Simulation summary

crystal	symmetry	case	functional	result
AgInTe2	P-4m2	Si substituting for In, sublattice concentration 1/8	r2SCAN	lattice constant a 4.548 Å; lattice constant c 6.523 Å; mean distance from the doped site to its 4 nearest neighbours 2.600 Å; change in volume per atom -0.898 %
WIrCo2 (110)	Cmcm	9.1 Å slab	optB88-vdW	net magnetic moment 0.4 μB per atom